Calculated properties

DFT-r2SCAN run on hexagonal GdAuCd [P-62m] finished: E_form = -0.69 eV/atom
DFT-r2SCAN run on cubic Mn3MoN4 [P-43m] finished: E_form = -0.59 eV/atom